crystal & symmetry & system & method & E$_a$(NH$_3$(g) dissociative adsorption, MLIP//MLIP) [eV] & activation energy for NH$_3$* dissociation (ML potential energies and geometries) [eV] \\
\hline
beta-molybdenum digermanide (001) & - & - & PET-MAD (on structures that it relaxed, not DFT) & 0.38 & 1.18 \\
barium lanthanum aluminum silicide BaLa$_2$Al$_2$Si$_2$ & Immm & (001)-oriented surface & PET-MAD (on structures that it relaxed, not DFT) & 0.00 & 0.56 \\